Calculated properties

Compound  System  Theory  Remark  0 K thermochemical limit for the reaction [eV]
gas-phase dissociative ionization e⁻ + TaCl3(NMe2) → TaCl3 + NMe2⁺ (rearranged) + 2 e⁻  -  CCSD(T)//ωB97X-D3(BJ)  not checked against measurements; a ground state's spin is unsure  9.55
gas-phase ion-pair formation e⁻ + SiEt(OMe)3 → SiEt(OMe)2⁺ + OCH3⁻ + e⁻  -  CCSD(T)//ωB97X-D3(BJ)  not checked against measurements  9.64
gas-phase dissociative electron attachment e⁻ + MnCp(CO)(OH2) → Mn(CO)(OH2)⁻ (as loosely held pieces) + Cp  -  r2SCAN-D4//ωB97X-D3(BJ)  not checked against measurements; a ground state's spin is unsure  2.82
gas-phase dissociative electron attachment e⁻ + ScH(NMe2)2 → Sc(NMe2)2⁻ + H  -  ωB97M-V//ωB97X-D3(BJ)  not checked against measurements  2.66
gas-phase dissociative electron attachment e⁻ + CrO2(NMe2)2 → CrO(NMe2)2⁻ + O  -  r2SCAN-D4//ωB97X-D3(BJ)  not checked against measurements; the double hybrid and the other functionals disagree  4.75
gas-phase dissociative ionization e⁻ + Cu(hfac)2 → Cu(hfac) + hfac⁺ (rearranged) + 2 e⁻  hfac: hexafluoroacetylacetonato  ωB97M-V//ωB97X-D3(BJ)  not checked against measurements  13.14
gas-phase ion-pair formation e⁻ + NbCl4(NEtMe) → NbCl4⁻ + NEtMe⁺ (rearranged) + e⁻  -  PBE0-D3(BJ)//ωB97X-D3(BJ)  not checked against measurements  5.15
gas-phase dissociative ionization e⁻ + Sc(OH)(OEt)2 → Sc(OEt)2 + OH⁺ + 2 e⁻  -  ωB97M-V//ωB97X-D3(BJ)  not checked against measurements  18.37
gas-phase ion-pair formation e⁻ + GeHEt3 → GeHEt2⁻ + C2H5⁺ + e⁻  -  CCSD(T)//ωB97X-D3(BJ)  not checked against measurements  10.01
the gas-phase dissociative ionization e⁻ + BCl2(NC4H8) → BCl(NC4H8) + Cl⁺ + 2 e⁻  ligand: pyrrolidino  r2SCAN-D4//ωB97X-D3(BJ)  not checked against measurements  18.09
gas-phase electron-impact process BF3·THF + e⁻ → BF2·THF + F⁺ + 2 e⁻  thf: tetrahydrofuran  CCSD(T)//ωB97X-D3(BJ)  not checked against measurements  24.81
gas-phase dissociative ionization e⁻ + FeCpH(CO) → FeCp(CO)⁺ + H + 2 e⁻  -  CCSD(T)//ωB97X-D3(BJ)  not checked against measurements; some of this molecule's thresholds have a large triples correction; a ground state's spin is unsure  9.46
the gas-phase dissociative ionization e⁻ + AsMe2(OtBu) → AsMe2 + OtBu⁺ (rearranged) + 2 e⁻  -  PBE0-D3(BJ)//ωB97X-D3(BJ)  not checked against measurements  8.87
gas-phase dissociative electron attachment e⁻ + MoO2H(iPr-amd) → Mo(O)H(iPr-amd)⁻ + O  iPr-amd: N,N'-diisopropylacetamidinato  ωB97M-V//ωB97X-D3(BJ)  not checked against measurements  5.44
gas-phase ion-pair formation e⁻ + PCl2(hmds) → PCl2⁻ + hmds⁺ (rearranged) + e⁻  hmds: bis(trimethylsilyl)amido  B2GP-PLYP-D3(BJ)//ωB97X-D3(BJ)  not checked against measurements  7.74
gas-phase dissociative ionization e⁻ + MoCp(NO) → MoCp + NO⁺ + 2 e⁻  -  CCSD(T)//ωB97X-D3(BJ)  not checked against measurements; some of this molecule's thresholds have a large triples correction; a ground state's spin is unsure  12.78